DFT results

TlMo2O2Cl7 in Pmmn by r²SCAN+U+rVV10 → electron occupation of the 2p subshell per oxygen atom 4.4, occupied O 2p band center relative to the valence band maximum -4.00 eV, electron occupation of the 3p subshell per chlorine atom 5.3, occupied Cl 3p band center relative to the valence band maximum -2.30 eV
CoSnF6·6H2O in P-1 by r²SCAN+U+rVV10 → electron occupation of the 3d subshell per cobalt atom 7.2, occupied Co 3d band center relative to the valence band maximum -1.96 eV, electron occupation of the 5s subshell per tin atom 0.5, occupied Sn 5s band center relative to the valence band maximum -8.31 eV, electron occupation of the 5p subshell per tin atom 0.7, occupied Sn 5p band center relative to the valence band maximum -5.81 eV
ScCu5In7 in Imm2 by r²SCAN → electron occupation of the 3d subshell per scandium atom 2.0, occupied Sc 3d band centre relative to EF -1.69 eV, electron occupation of the 3d subshell per copper atom 9.7, occupied Cu 3d band centre relative to EF -3.54 eV, electron occupation of the 5s subshell per indium atom 1.1, occupied In 5s band centre relative to EF -6.12 eV
BaLa2Ti3O10 in Cmcm by r²SCAN → electron occupation of the 5p subshell per barium atom 5.9, occupied Ba 5p band center relative to the valence band maximum -10.20 eV, electron occupation of the 5d subshell per lanthanum atom 1.1, occupied La 5d band center relative to the valence band maximum -2.57 eV, electron occupation of the 4f subshell per lanthanum atom 0.2, occupied La 4f band center relative to the valence band maximum -1.45 eV
Pd4AuS in C2/c by r²SCAN → electron occupation of the 4d subshell per palladium atom 9.2, occupied Pd 4d band centre relative to EF -2.77 eV, electron occupation of the 5d subshell per gold atom 9.8, occupied Au 5d band centre relative to EF -3.85 eV, electron occupation of the 3p subshell per sulfur atom 4.2, occupied S 3p band centre relative to EF -6.24 eV
Cs4P2Se6·4H2O in Pnnm by r²SCAN → electron occupation of the 2p subshell per oxygen atom 5.0, occupied O 2p band center relative to the valence band maximum -5.43 eV, electron occupation of the 4p subshell per selenium atom 4.6, occupied Se 4p band center relative to the valence band maximum -1.58 eV
TiWGe in Pnma by r²SCAN → electron occupation of the 3d subshell per titanium atom 2.9, occupied Ti 3d band centre relative to EF -2.12 eV, electron occupation of the 5d subshell per tungsten atom 5.1, occupied W 5d band centre relative to EF -3.00 eV, electron occupation of the 4s subshell per germanium atom 1.3, occupied Ge 4s band centre relative to EF -10.07 eV
MnAu4Zn5 in P4/mmm by r²SCAN → electron occupation of the 3d subshell per manganese atom 5.7, occupied Mn 3d band centre relative to EF -3.44 eV, electron occupation of the 5d subshell per gold atom 9.8, occupied Au 5d band centre relative to EF -5.19 eV, electron occupation of the 3d subshell per zinc atom 10, occupied Zn 3d band centre relative to EF -7.90 eV
MgHfB4 in Immm by r²SCAN → electron occupation of the 5d subshell per hafnium atom 3.0, occupied Hf 5d band centre relative to EF -3.80 eV, electron occupation of the 2p subshell per boron atom 2.7, occupied B 2p band centre relative to EF -4.34 eV
Fr2KNbTe4 in I-42m by r²SCAN+rVV10 → electron occupation of the 3p subshell per potassium atom 6.0, occupied K 3p band center relative to the valence band maximum -13.68 eV, electron occupation of the 4d subshell per niobium atom 4.0, occupied Nb 4d band center relative to the valence band maximum -1.69 eV, electron occupation of the 5s subshell per tellurium atom 1.8, occupied Te 5s band center relative to the valence band maximum -9.80 eV
Tb(HSeO3)(SeO3)·2H2O in P212121 by r²SCAN+rVV10 → electron occupation of the 2p subshell per oxygen atom 4.9, occupied O 2p band center relative to the valence band maximum -2.58 eV
Ba2TiVS6 in P-3m1 by r²SCAN → electron occupation of the 5p subshell per barium atom 6.0, occupied Ba 5p band center relative to the valence band maximum -12.92 eV, electron occupation of the 3d subshell per titanium atom 2.7, electron occupation of the 3d subshell per vanadium atom 3.6, occupied V 3d band center relative to the valence band maximum -3.06 eV, electron occupation of the 3p subshell per sulfur atom 4.9